With r2SCAN, we obtain for NiCo5Rh4 (No. 187) (remark: doubtful: it includes the strain energy of another functional's geometry) an E_f of 0.06 eV per atom.

With LAK, we obtain for Pb3S2Te (C2/m) (C2/m order) (remark: doubtful: it includes the strain energy of another functional's geometry) an E_f of -0.61 eV per atom.

With r2SCAN, we obtain for AgAu5In4Sb4 (P-1) (+1% biaxial strain in the (100) plane) an average volume per atom of 24.4 Å³/atom.

Calculations on CdSr2Sb2 (No. 36) with LDA (remark: doubtful: it includes the strain energy of another functional's geometry) yield an E_f of -0.86 eV per atom.

With r2SCAN, we obtain for SrMg4O5 (C2/m) (+1.5% biaxial strain in the (001) plane) an effective mass of electrons of 0.37 m_0.

With PET-OMat-S (machine-learned potential), we obtain for InN (under biaxial strain of +1.5% in the (0001) plane) a lowest zone-center optical phonon frequency (negative if imaginary) of 90.64 cm-1.

With LDA, we obtain for ZnSnSe2 (No. 186) (remark: doubtful: it includes the strain energy of another functional's geometry) an E_f of -0.37 eV per atom.

With LDA, we obtain for Cd8S3Se4Te (No. 123) an average volume per atom of 21.2 Å³/atom.

Calculations on RhPt5Cu4 (P4/mmm) with HSE06 yield an average volume per atom of 13.8 Å³/atom.

Calculations on Al2Co2AuFeTi2 (No. 115) with PBEsol+DMFT yield a maximum dynamically screened moment of a d shell in the paramagnetic state of 0.718 μB, a largest instantaneous d-electron local moment of 1.681 μB and a m*/m_band of 1.876.

With r2SCAN, we obtain for Hg2Zn3S4Te (No. 44) (under biaxial strain of -0.8% in the (001) plane) a distance from Te to its farthest first-shell neighbor of 2.782 angstrom and a strain component in the direction normal to (001) of 1.056 %.

Calculations on ZrTaGaC (P-6m2) with r2SCAN yield an average volume per atom of 15.5 Å³/atom.

Calculations on NbSr2N3 (No. 15) (under biaxial strain of +1% in the (001) plane) with r2SCAN yield an average volume per atom of 18.0 Å³/atom.

With PBEsol, we obtain for Co3Ta (No. 139) a net magnetization of 0.50 μB per atom.

With PBEsol, we obtain for PtPdFe2Te8 (No. 12) an average volume per atom of 22.9 Å³/atom.

Calculations on RuZr2Ge2 (No. 127) with r²SCAN+SOC yield a N(E) within ~0.2 eV of EF of 0.307 states/eV per atom.

Calculations on TaHf (No. 221) (under biaxial strain of -1.5% in the (001) plane) with r2SCAN yield an average volume per atom of 20.0 Å³/atom.

With LMBJ, we obtain for Hg2MgTe3 (No. 44) a hole effective mass (harmonic mean over directions) of 0.227 m_0.

With PBEsol, we obtain for SnAg2BeSe4 (No. 82) a hole effective mass (harmonic mean over directions) of 0.183 m_0.

Measurements on unstrained NaF (Fm-3m) find a band gap of 11.5 eV. Calculations on rock-salt NaF (under biaxial strain of -0.8% in the (001) plane) with GW (G0W0@LDA) yield a theoretical direct band gap of 11.17 eV.

Calculations on Al5AsSe4 (No. 71) with MACE-MPA-0 (machine-learned potential) yield an average volume per atom of 19.9 Å³/atom.

As measured, CO2 (dry ice, Pa-3) at ambient pressure has a density of 1560 kg/m³, or 1.56 g/cm³. Calculations on CO2 (No. 167) (external pressure of 1 GPa) with HSE06+D3 yield a cell length a of 9.739 angstrom, a cell length c of 12.02 angstrom, a mass per unit volume of 1.776 g/cm3 and an average distance from each atom to its closest neighbor of 1.161 angstrom.

With vdW-DF-cx, we obtain for Bi2TiHf3As2 (No. 156) a N(E) within ~0.4 eV of EF of 0.377 states/eV per atom.

With EAM (force field), we obtain for Cu4Ag5 (No. 139) a C44 of 55.66 GPa, a VRH Poisson's ratio of 0.383, a longitudinal sound velocity vl (polycrystalline) of 3.969 km/s, a polycrystalline transverse sound velocity of 1.728 km/s and a Debye temperature from elastic wave velocities of 235.2 K.

Calculations on PtRh3Ca2 (No. 166) (external pressure of 5 GPa) with PET-OMat-S (machine-learned potential) yield an average volume per atom of 17.6 Å³/atom.

Calculations on BeP2 (No. 14) (+1% biaxial strain in (010), no Poisson relaxation) with PBEsol yield a hole effective mass (harmonic mean over directions) of 0.421 m_0, an E_strain of 2.029 meV per atom and an avg. in-plane stress (+ = tension) of 2.071 GPa.

With PBEsol, we obtain for AlB2-type TaB2 (P6/mmm) (+1.2% uniaxial strain along [11-20]) a N(E) within ~0.2 eV of EF of 0.327 states/eV per atom, a mean carrier speed at the Fermi energy of 8.773 10⁵ m/s, an E_strain of 2.064 meV per atom and a uniaxial stress (tension positive) of 5.959 GPa.

With HSE06@PBE, we obtain for InYN2 (No. 12) a theoretical direct band gap of 2.389 eV.

With mBJ, we obtain for TiZr3O8 (No. 121) (under biaxial strain of +1.6% in the (001) plane) (remark: doubtful) a hole effective mass (harmonic mean over directions) of 2.041 m_0.

Calculations on CeAu4ZnGa (P42/mmc) with LDA (remark: doubtful: it includes the strain energy of another functional's geometry) yield an E_f of -0.45 eV per atom.

With PBEsol, we obtain for Fe15Pt (No. 221) (-0.5% axial strain in the [001] direction) a mass per unit volume of 9.484 g/cm3, an average distance from each atom to its closest neighbor of 2.420 angstrom, a shortest bond length from Pt to its first coordination sphere of 2.506 angstrom, a distance from Pt to its farthest first-shell neighbor of 2.834 angstrom and an average transverse strain of 0.177 %.

With SevenNet-l3i5 (machine-learned potential), we obtain for Sc2CdGa2 (P4/mbm) a C44 of 34.41 GPa, a VRH Poisson's ratio of 0.350, a longitudinal sound velocity vl (polycrystalline) of 4.495 km/s, a polycrystalline transverse sound velocity of 2.158 km/s and a Debye temperature from elastic wave velocities of 265.7 K.